CdF6Si (R-3, No. 148) ((10-10) in-plane biaxial strain of +1%) was studied in DFT-PBEsol, where its calculated smallest direct gap equals 5.186 eV.

Within DFT-HSE06, Ag2BaCl8 (I422, No. 97) is found to have a calculated smallest direct gap of 1.751 eV.